With PBE, we obtain for ordered Ta0.5Nb0.5N (P-3m1) (P-3m1 ordered phase, 25% dissimilar pairs) a volume of 10.7 Å³/atom. Calculations on Li4V3Zn3O12 (F222) with PBE+U yield a volume of 10.4 Å³/atom.